Computed values

compound; space group; case; functional; transition level above valence band (0/-1) [eV]; transition level below conduction band (0/-1) [eV]
ordered CuIn0.5Al0.5Te2; I-4, No. 82; copper monovacancy, 2c position, (x, y, z) = (0, 0.5, 0.25); DD-RSH-CAM; 0.05; 1.85